compound, symmetry, system, theory, remark, result
YAG (YAG), Ia-3d, titanium interstitial, r²SCAN, -, titanium Bader net charge at a total defect charge of +4 2.27 e; titanium Bader net charge at a total defect charge of +3 1.89 e; titanium Bader net charge at a total defect charge of +2 1.53 e; titanium Bader net charge at a total defect charge of +1 1.41 e; titanium Bader net charge at a total defect charge of 0 1.37 e
magnesium oxide, -, titanium interstitial, r²SCAN, the guest may have taken a host atom's site, titanium Bader net charge at a total defect charge of +4 2.22 e
indium phosphide, -, substitutional titanium on the indium site, r2SCAN+rVV10, -, titanium Bader net charge at a total defect charge of +1 1.65 e; titanium Bader net charge at a total defect charge of 0 1.54 e
4H-silicon carbide, -, "substitutional titanium on the carbon site, Wyckoff 2b site, 4-fold coordinated by Si, mean neighbour distance 1.88 Å", r²SCAN, -, titanium Bader net charge at a total defect charge of +3 1.22 e; titanium Bader net charge at a total defect charge of +2 1.18 e; titanium Bader net charge at a total defect charge of +1 1.03 e; titanium Bader net charge at a total defect charge of -1 0.92 e
boron carbide, Cm, titanium interstitial, r²SCAN, this charge state isn't settled, titanium Bader net charge at a total defect charge of 0 1.43 e
"fluorinated anatase TiO2(101), with 10.3 F per nm²", -, "top Ti atom (originally bonded to 4 O and 2 F) carrying 2 Cl (the surface has 2 F fewer), 1.16 nm² cell", r2SCAN+rVV10, a state may be metastable, Bader net atomic charge (NAC) of Ti 2.26 e; summed ligand Bader charge -1.04 e; Ti atom outward displacement 0.08 angstrom; shortest bond distance from the Ti atom to the surface 1.93 angstrom; remaining back-bond count of the Ti atom to the surface 4
diamond cubic Si, Fd-3m, interstitial Ti, r²SCAN, "this charge state isn't settled; may be far off, from a poor partition", titanium Bader net charge at a total defect charge of 0 1.08 e
ordered Hf0.5Zr0.5O2, Cmmm, substitutional titanium on the zirconium site, r²SCAN, -, titanium Bader net charge at a total defect charge of +2 2.35 e; titanium Bader net charge at a total defect charge of 0 2.40 e; titanium Bader net charge at a total defect charge of -1 2.07 e; titanium Bader net charge at a total defect charge of -2 1.75 e
Ti adsorbed on free-standing single-layer GaS, -, -, HSE, "such sites, shapes and spins missed their lab check", net Bader charge of Ti in the -2 charge state 1.45 e
CuAu-ordered Ga0.5Al0.5As, -, "substitutional titanium on the aluminum site, ordered phase of the alloy", r²SCAN, -, titanium Bader net charge at a total defect charge of +1 1.56 e; titanium Bader net charge at a total defect charge of 0 1.46 e; titanium Bader net charge at a total defect charge of -1 1.29 e
monoclinic zirconia, P2_1/c, substitutional titanium on the zirconium site, r²SCAN, -, titanium Bader net charge at a total defect charge of 0 2.35 e; titanium Bader net charge at a total defect charge of -1 2.05 e; titanium Bader net charge at a total defect charge of -2 1.79 e